Within r²SCAN+rVV10, Ca2GaBiSb (calcium gallium bismuth antimonide) in Pmmn is found to have a zz component of the Ca electric-field-gradient tensor in its principal axis system of 0.72 ×10²¹ V/m², an EFG asymmetry parameter η at the Ca site of 0.49, a magnitude of e²qQ/h at the Ca site of 0.712 MHz, a highest Ca NQR frequency of 0.149 MHz, a zz component of the Bi electric-field-gradient tensor in its principal axis system of -51.6 ×10²¹ V/m² and an EFG asymmetry parameter η at the Bi site of 0.07.
SrCaPtZn intermetallic in Amm2 was studied in r²SCAN, where its zz component of the Pt electric-field-gradient tensor in its principal axis system equals -14.6 ×10²¹ V/m² and its EFG asymmetry parameter η at the Pt site equals 0.59.
Sr3CuIrO6 (strontium copper iridium oxide) in C2/c was studied in r²SCAN, where its zz component of the Ir electric-field-gradient tensor in its principal axis system equals -28.9 ×10²¹ V/m² and its EFG asymmetry parameter η at the Ir site equals 0.55.
Within r²SCAN+rVV10, ordered Hg0.5Cd0.5S in Pnma is found to have a zz component of the Hg electric-field-gradient tensor in its principal axis system of -15.6 ×10²¹ V/m², an EFG asymmetry parameter η at the Hg site of 0.79, a magnitude of e²qQ/h at the Hg site of 146 MHz and a highest Hg NQR frequency of 80.0 MHz.
La5Ru2Au in I4/mcm was studied in r²SCAN, where its zz component of the Au electric-field-gradient tensor in its principal axis system equals -10.6 ×10²¹ V/m² and its EFG asymmetry parameter η at the Au site equals 0.00.
TiNiAu2 intermetallic in Pmmn was studied in r²SCAN, where its zz component of the Au electric-field-gradient tensor in its principal axis system equals -4.86 ×10²¹ V/m², its EFG asymmetry parameter η at the Au site equals 0.67, its magnitude of e²qQ/h at the Au site equals 64.3 MHz and its highest Au NQR frequency equals 34.4 MHz.
Within r²SCAN, Ca4MgPt intermetallic in F-43m is found to have a zz component of the Pt electric-field-gradient tensor in its principal axis system of 13.4 ×10²¹ V/m² and an EFG asymmetry parameter η at the Pt site of 0.00.
Within r²SCAN, MnIr3 intermetallic in P63/mmc is found to have a zz component of the Mn electric-field-gradient tensor in its principal axis system of 0.50 ×10²¹ V/m², an EFG asymmetry parameter η at the Mn site of 0.80, a zz component of the Ir electric-field-gradient tensor in its principal axis system of -4.30 ×10²¹ V/m² and an EFG asymmetry parameter η at the Ir site of 0.46.
Within r²SCAN+rVV10, CsAuSe in Cmcm is found to have a zz component of the Au electric-field-gradient tensor in its principal axis system of -49.9 ×10²¹ V/m² and an EFG asymmetry parameter η at the Au site of 0.13.
Ti3IrPtIn3 intermetallic in P-6 was studied in r²SCAN, where its zz component of the Ir electric-field-gradient tensor in its principal axis system equals 12.5 ×10²¹ V/m² and its EFG asymmetry parameter η at the Ir site equals 0.58.
Within r²SCAN+rVV10, TlAuZrSe3 in P21/m is found to have a zz component of the Au electric-field-gradient tensor in its principal axis system of -7.98 ×10²¹ V/m², an EFG asymmetry parameter η at the Au site of 0.41, a magnitude of e²qQ/h at the Au site of 106 MHz and a highest Au NQR frequency of 54.2 MHz.
Within r²SCAN, Ag4AuZn intermetallic in Amm2 is found to have a zz component of the Au electric-field-gradient tensor in its principal axis system of -6.20 ×10²¹ V/m², an EFG asymmetry parameter η at the Au site of 0.05, a magnitude of e²qQ/h at the Au site of 82.0 MHz and a highest Au NQR frequency of 41.0 MHz.